ZrAu in P4/nmm, tetragonal / MACE-MPA-0 (machine-learned potential) / ΔEf -0.51 eV per atom
MgHfO3 in R3c / r2SCAN / ΔEf -3.54 eV per atom